Computed values

HSE06-D3(BJ)//r²SCAN+rVV10 with a CCSD(T) cluster correction predicts that the etch step (*O)3Si(CH3) + HCl(g) → (*O)3SiCl + CH4(g) (HCl replacing CH3) on α-cristobalite SiO2(101) at a single-silanol coverage of 4.9 groups/nm² (computational cell spanning 1.63 nm² in the surface plane) (remark: not checked against measurements) has an adsorption energy E_ads before reaction (negative = exothermic) of -0.46 eV.